Within r²SCAN ΔSCF, a Ga atom (neighbours O at 1.94, 1.94, 1.97 and 2.11 Å; H at 1.55 Å; nearest metal Ga at 2.88 Å; 1.55 Å from the defect) at interstitial H (charge -1; as H on metal; nearest metals Ga at 1.6 Å, Ga at 2.4 Å, Ga at 2.9 Å, Ga at 3.0 Å and Zn at 3.1 Å) in amorphous Ga-Zn-O with Ga:Zn = 5:1 (remark: not checked against measurements; a learned potential made the glass; usually not the lowest form at this charge; without the cell's charged background, about 0.2 eV higher per unit of positive charge) is found to have a Ga 2p XPS binding energy shift vs. the mean over Ga atoms in the defect-free film of -0.28 eV. Within LAK ΔSCF on r²SCAN geometries, a Ga atom (neighbours O at 1.85, 1.91 and 1.94 Å; H at 1.58 Å; nearest metal Ga at 2.69 Å; 1.58 Å from the defect) at interstitial H (charge -1; as H on metal; nearest metals Ga at 1.6 Å, Ga at 2.1 Å, Ga at 2.8 Å, Ga at 2.8 Å and Ga at 3.5 Å) in a-Ga$_2$O$_3$ (remark: not checked against measurements; a learned potential made the glass; usually not the lowest form at this charge; without the cell's charged background, about 0.2 eV higher per unit of positive charge) is found to have a Ga 2p XPS binding energy shift vs. the mean over Ga atoms in the defect-free film of -0.08 eV. Within LAK ΔSCF on r²SCAN geometries, a Ga atom (neighbours O at 1.83, 1.86 and 1.89 Å; H at 1.61 Å; nearest metal In at 3.02 Å; 1.61 Å from the defect) at an O vacancy holding two H (charge 0; as two H on metals; the missing O was bonded to 1 In, 1 Ga and 1 Zn; nearest metals Zn at 1.9 Å, Ga at 1.9 Å, In at 2.3 Å, Zn at 3.4 Å and Zn at 3.5 Å) in In-Ga-Zn oxide (amorphous, 5:1:6 metal atomic ratio) (remark: not checked against measurements; a learned potential made the glass) is found to have a Ga 2p XPS binding energy shift vs. the mean over Ga atoms in the defect-free film of 0.06 eV. A Ga atom (neighbours O at 1.91, 1.92, 2.11 and 2.17 Å; H at 1.54 Å; nearest metal Ga at 2.83 Å; 1.54 Å from the defect) at an O vacancy holding one H (charge -1; as H on metal; the missing O was bonded to 3 Ga; nearest metals Ga at 1.4 Å, Ga at 1.6 Å, Ga at 2.2 Å, Ga at 3.4 Å and Zn at 3.4 Å) in amorphous Ga-Zn-O with Ga:Zn = 2:1 was studied in r²SCAN ΔSCF (remark: not checked against measurements; a learned potential made the glass; metals trap two of the electrons, and in HSE06 such forms are almost never as stable as charge +1; without the cell's charged background, about 0.2 eV higher per unit of positive charge), where its Ga 2p XPS binding energy shift vs. the mean over Ga atoms in the defect-free film equals 0.01 eV. A Ga atom (with a share of the trapped electrons; neighbours O at 1.90, 1.93 and 1.97 Å; nearest metal Zn at 2.41 Å; 2.93 Å from the defect) at an O vacancy holding one H (charge -1; as H on metal; the missing O was bonded to 1 Ga and 2 Zn; nearest metals Zn at 1.8 Å, Zn at 2.1 Å, Zn at 2.7 Å, Zn at 2.7 Å and Ga at 2.9 Å) in amorphous Ga-Zn-O with Ga:Zn = 1:5 was studied in r²SCAN ΔSCF (remark: not checked against measurements; a learned potential made the glass; metals trap two of the electrons, and in HSE06 such forms are almost never as stable as charge +1; without the cell's charged background, about 0.2 eV higher per unit of positive charge), where its Ga 2p XPS binding energy shift vs. the mean over Ga atoms in the defect-free film equals -0.37 eV. Within LAK ΔSCF on r²SCAN geometries, the nearest metal to an H on metal at an O vacancy holding two H (charge +2) in a-InGaZnO$_4$ (low density, 5.53 g/cc) (remark: not checked against measurements; a learned potential made the glass; without the cell's charged background, about 0.2 eV higher per unit of positive charge; some sites include a lasting rearrangement of the glass) is found to have a Ga 2p BE shift vs. the defect-free film's Ga mean (average of 4 Ga sites) of 0.25 eV, a minimum Ga 2p core-level binding-energy shift over 4 Ga sites (relative to the Ga mean in the defect-free film) of -0.06 eV and an E$_b$(Ga 2p, highest of 4 Ga sites) − E$_b$(Ga 2p, defect-free film mean) of 0.56 eV. Within r²SCAN ΔSCF, a Ga atom (with a share of the trapped electrons; neighbours O at 1.86, 1.89 and 1.90 Å; nearest metal In at 2.69 Å; 1.5 Å from the defect) at an O vacancy (charge 0; the missing O was bonded to 1 In, 1 Ga and 1 Zn; nearest metals Ga at 1.5 Å, In at 1.7 Å, Zn at 2.3 Å, In at 3.2 Å and Zn at 3.4 Å) in In-Ga-Zn oxide (amorphous, 4:2:3 metal atomic ratio) (remark: not checked against measurements; a learned potential made the glass) is found to have a Ga 2p XPS binding energy shift vs. the mean over Ga atoms in the defect-free film of -0.05 eV. Within r²SCAN ΔSCF, a Ga atom (neighbours O at 1.84, 1.86, 1.87, 1.88 and 2.14 Å; nearest metal Zn at 3.05 Å; 2.36 Å from the defect) at interstitial H (charge +1; as a hydroxyl; nearest metals Ga at 2.4 Å, In at 2.4 Å, Zn at 2.5 Å, Ga at 2.6 Å and Ga at 2.9 Å) in In-Ga-Zn oxide (amorphous, 2:3:1 metal atomic ratio) (remark: not checked against measurements; a learned potential made the glass; without the cell's charged background, about 0.2 eV higher per unit of positive charge) is found to have a Ga 2p XPS binding energy shift vs. the mean over Ga atoms in the defect-free film of 0.11 eV. Within r²SCAN ΔSCF, a Ga atom (with a share of the trapped electrons; neighbours O at 1.85, 1.89 and 1.92 Å; nearest metal Ga at 2.51 Å; 1.54 Å from the defect) at an O vacancy (charge 0; the missing O was bonded to 1 In and 2 Ga; nearest metals Ga at 1.5 Å, Ga at 1.6 Å, In at 2.7 Å, Zn at 3.3 Å and In at 3.5 Å) in In-Ga-Zn oxide (amorphous, 1:3:2 metal atomic ratio) (remark: not checked against measurements; a learned potential made the glass) is found to have a Ga 2p XPS binding energy shift vs. the mean over Ga atoms in the defect-free film of -0.30 eV. Within HSE06 ΔSCF on r²SCAN geometries, a Ga atom (neighbours O at 1.83, 1.85 and 1.89 Å; H at 1.64 Å; nearest metal In at 3.16 Å; 1.64 Å from the defect) at an O vacancy holding two H (charge 0; as two H on metals; the missing O was bonded to 1 In and 2 Ga; nearest metals Ga at 1.9 Å, Ga at 2.0 Å, In at 2.2 Å, In at 3.5 Å and Ga at 3.7 Å) in amorphous In-Ga-O with In:Ga = 1:1 (remark: not checked against measurements; a learned potential made the glass) is found to have a Ga 2p XPS binding energy shift vs. the mean over Ga atoms in the defect-free film of 0.14 eV. Within r²SCAN ΔSCF, the metal atom (of those within 4 Å) whose 1s level changes most at an O vacancy (charge +2) in amorphous In-Ga-O with In:Ga = 1:5 (remark: not checked against measurements; a learned potential made the glass; without the cell's charged background, about 0.2 eV higher per unit of positive charge; some sites include a lasting rearrangement of the glass) is found to have a Ga 2p BE shift vs. the defect-free film's Ga mean (average of 6 Ga sites) of 0.58 eV, a minimum Ga 2p core-level binding-energy shift over 6 Ga sites (relative to the Ga mean in the defect-free film) of 0.07 eV and an E$_b$(Ga 2p, highest of 6 Ga sites) − E$_b$(Ga 2p, defect-free film mean) of 0.86 eV. Within HSE06 ΔSCF on r²SCAN geometries, a Ga atom (neighbours O at 1.80, 1.85, 1.85 and 1.93 Å; nearest metal In at 2.92 Å; 2.48 Å from the defect) at an O vacancy (charge +2; the missing O was bonded to 1 In and 2 Ga; nearest metals Ga at 2.1 Å, In at 2.4 Å, Ga at 2.5 Å, Ga at 3.2 Å and Ga at 3.4 Å) in In-Ga-Zn oxide (amorphous, 1:2:1 metal atomic ratio) (remark: not checked against measurements; a learned potential made the glass; without the cell's charged background, about 0.2 eV higher per unit of positive charge) is found to have a Ga 2p XPS binding energy shift vs. the mean over Ga atoms in the defect-free film of 0.49 eV. Within r²SCAN ΔSCF, a Ga atom (neighbours O at 1.83, 1.85 and 1.90 Å; H at 1.57 Å; nearest metal Zn at 3.05 Å; 1.57 Å from the defect) at an O vacancy holding two H (charge +2; as one H on metal and a hydroxyl; the missing O was bonded to 1 In, 1 Ga and 1 Zn; nearest metals Ga at 2.1 Å, Zn at 2.5 Å, In at 2.7 Å, Zn at 3.3 Å and Ga at 3.5 Å) in In-Ga-Zn oxide (amorphous, 1:3:6 metal atomic ratio) (remark: not checked against measurements; a learned potential made the glass; without the cell's charged background, about 0.2 eV higher per unit of positive charge) is found to have a Ga 2p XPS binding energy shift vs. the mean over Ga atoms in the defect-free film of 0.13 eV. Within HSE06 ΔSCF on r²SCAN geometries, a Ga atom (neighbours O at 1.82, 1.85, 1.85 and 1.93 Å; nearest metal In at 3.16 Å) in amorphous In-Ga oxide (In:Ga = 3:1) (defect-free, quenched sample 3) (remark: not checked against measurements; a learned potential made the glass) is found to have a Ga 2p XPS binding energy shift vs. the mean over Ga atoms in the defect-free film of 0.05 eV. Within HSE06 ΔSCF on r²SCAN geometries, a Ga atom (with a share of the trapped electrons; neighbours O at 1.90, 1.94 and 1.98 Å; nearest metal In at 2.64 Å; 3.4 Å from the defect) at interstitial H (charge -1; as a hydroxyl; nearest metals Zn at 2.3 Å, Ga at 2.4 Å, Ga at 2.4 Å, In at 2.8 Å and In at 2.9 Å) in In-Ga-Zn oxide (amorphous, 2:2:1 metal atomic ratio) (remark: not checked against measurements; a learned potential made the glass; it may ionize in a larger cell; metals trap two of the electrons, and in HSE06 such forms are almost never as stable as charge +1; without the cell's charged background, about 0.2 eV higher per unit of positive charge) is found to have a Ga 2p XPS binding energy shift vs. the mean over Ga atoms in the defect-free film of -0.60 eV. A Ga atom (neighbours O at 1.80, 1.88, 1.88 and 1.92 Å; nearest metal In at 2.91 Å) in In-Ga-Zn oxide (amorphous, 5:1:3 metal atomic ratio) (defect-free, melt-quenched sample 1) was studied in HSE06 ΔSCF on r²SCAN geometries (remark: not checked against measurements; a learned potential made the glass), where its Ga 2p XPS binding energy shift vs. the mean over Ga atoms in the defect-free film equals 0.16 eV. Within PBEsol ΔSCF on HSE06 geometries, a Ga atom (bonded to 3 As at 2.57 to 2.81 Å; 2.7 Å from the defect's centre; 2.4 Å into the In0.5Ga0.5As from the interface) at O on As's site with added H (charge 0; 4.4 Å into the In0.5Ga0.5As from the interface) in a stack of Al$_2$O$_3$ on In$_{0.5}$Ga$_{0.5}$As(001) (As-term.) (remark: atoms' shifts narrowly missed their lab check; one small model of the interface; the alloy is an ordered stand-in) is found to have a Ga 2p core-level shift relative to the mean binding energy inside defect-free In$_{0.5}$Ga$_{0.5}$As of -0.37 eV, an initial-state contribution to the Ga 2p core-level shift relative to the mean line position inside defect-free In$_{0.5}$Ga$_{0.5}$As of -0.58 eV and a screening contribution to the Ga 2p core-level shift, referenced to the average inside the In$_{0.5}$Ga$_{0.5}$As without the defect of 0.21 eV. Within HSE06 ΔSCF on r²SCAN geometries, P on Ga's site in zinc-blende GaAs (space group F-43m) (charge +2, atom: Ga with 4 As at 2.43 to 2.53 Å, 4.0 Å from the defect) (remark: such values missed their lab check, which had only other elements; one k-point can split like atoms by about 0.3 eV) is found to have a binding-energy shift of the Ga 2p photoemission peak from its position in the defect-free material of 0.54 eV. Within PBEsol ΔSCF on r²SCAN geometries, P$_{\mathrm{i}}$ in zinc-blende gallium phosphide (space group F-43m) (charge +1, atom: Ga with 3 P at 2.22 to 2.26 Å, 2.2 Å from the defect) (remark: such values missed their lab check, which had only other elements) is found to have a binding-energy shift of the Ga 2p photoemission peak from its position in the defect-free material of 0.54 eV. Au$_{\mathrm{Ga}}$ in wurtzite gallium nitride (charge -2, atom: Ga with 4 N at 1.87 to 1.98 Å, 3.2 Å from the defect) was studied in HSE06 ΔSCF on r²SCAN geometries (remark: such values missed their lab check, which had only other elements), where its binding-energy shift of the Ga 2p photoemission peak from its position in the defect-free material equals -0.99 eV. Within HSE06 ΔSCF on r²SCAN geometries, a Ga atom (with a share of the trapped electrons; neighbours O at 1.89, 1.91 and 1.96 Å; nearest metal Zn at 2.38 Å; 5.68 Å from the defect) at interstitial H (charge -1; as a hydroxyl; nearest metals Zn at 2.4 Å, Ga at 2.5 Å, Zn at 2.5 Å, Zn at 2.5 Å and Ga at 3.0 Å) in amorphous Ga-Zn-O with Ga:Zn = 1:2 (remark: not checked against measurements; a learned potential made the glass; metals trap two of the electrons, and in HSE06 such forms are almost never as stable as charge +1; without the cell's charged background, about 0.2 eV higher per unit of positive charge) is found to have a Ga 2p XPS binding energy shift vs. the mean over Ga atoms in the defect-free film of -1.06 eV. Within r²SCAN ΔSCF on HSE06 geometries, a Ga atom (bonded to 5 O at 1.88 to 1.96 Å; 5.2 Å into the amorphous InGa3Zn2O8 from the interface) in a stack of a-Al$_2$O$_3$/a-InGa$_3$Zn$_2$O$_8$ stack (remark: atoms' shifts narrowly missed their lab check; one small model of the interface) is found to have a Ga 2p core-level shift with respect to the mean binding energy in the a-InGa$_3$Zn$_2$O$_8$ interior of -0.15 eV. A Ga atom (neighbours O at 1.83, 1.86, 1.86, 1.93 and 2.15 Å; nearest metal Zn at 2.80 Å; 2.6 Å from the defect) at interstitial H (charge +1; as a hydroxyl; nearest metals Ga at 2.6 Å, In at 2.6 Å, In at 2.6 Å, In at 3.0 Å and Zn at 3.2 Å) in In-Ga-Zn oxide (amorphous, 3:1:1 metal atomic ratio) was studied in HSE06 ΔSCF on r²SCAN geometries (remark: not checked against measurements; a learned potential made the glass; without the cell's charged background, about 0.2 eV higher per unit of positive charge), where its Ga 2p XPS binding energy shift vs. the mean over Ga atoms in the defect-free film equals 0.29 eV. A Ga atom (bonded to 3 O at 1.80 to 1.82 Å and 1 F at 1.88 Å; bonded to the added F; 3.3 Å into the amorphous InGaZnO4 from the interface) at an O vacancy with added F (charge +1; 2.6 Å into the amorphous InGaZnO4 from the interface) in a stack of amorphous HfO2 on amorphous InGaZnO4 was studied in HSE06 ΔSCF (remark: atoms' shifts narrowly missed their lab check; one small model of the interface; includes a wider rearrangement of the stack), where its Ga 2p binding energy shift relative to the average inside the defect-free amorphous InGaZnO$_4$ equals 0.78 eV.